one Cd atom on free-standing monolayer 1H-WS2 with a vacancy of one W and all its six S neighbours by r2SCAN+rVV10 (remark: this method missed its lab check; the empty opening is metastable) => E_ads at the most favorable site, referenced to the isolated atom, positive for binding 4.32 eV, energy change on moving one Cd atom from the bulk to its most stable site -2.99 eV, energy at the most stable site relative to an adatom on the pristine sheet -4.11 eV
Mo (space group Im-3m), complex of substitutional Cl_Mo with off-centre F_Mo, supercell of 108 sites, pair distance 2.53 Å, ideal sites 3.15 Å apart, no shared host neighbours, F with 4 neighbouring Mo by RPBE on rescaled r2SCAN geometries (remark: the same calculation in r2SCAN missed its lab check on indium's pairs in Cu and Ag; may include binding to the vacancy beside F; the interaction reaches far, so further shells and periodic images may matter) => E_b (positive if bound) 1.020 eV
one hafnium atom on free-standing monolayer 1H-MoSe2 with a vacancy of one molybdenum and all its six selenium neighbours by r2SCAN+rVV10 (remark: this method missed its lab check; the empty opening is metastable) => E_ads at the most favorable site, referenced to the isolated atom, positive for binding 9.31 eV, transition-state energy relative to the isolated atom, for passage through the sheet -8.92 eV, energy change on moving one Hf atom from the bulk to its most stable site -2.62 eV, energy of the penetration transition state referenced to bulk Hf -2.23 eV, energy at the most stable site relative to an adatom on the pristine sheet -6.99 eV, transition-state energy for passing through the sheet, relative to an adatom on the pristine sheet -6.60 eV
1T-PtSe2 monolayer, free-standing, with adjacent upper-face and lower-face Se vacancies at minimum separation and one Ga atom by rev-vdW-DF2 on r2SCAN+rVV10 geometries (remark: the same calculation in r2SCAN+rVV10 missed its lab check; may not be converged) => E_ads at the most favorable site, referenced to the isolated atom, positive for binding 3.63 eV, transition-state energy relative to the isolated atom, for passage through the sheet -2.73 eV, energy at the most stable site relative to an adatom on the pristine sheet -1.91 eV, transition-state energy for passing through the sheet, relative to an adatom on the pristine sheet -1.01 eV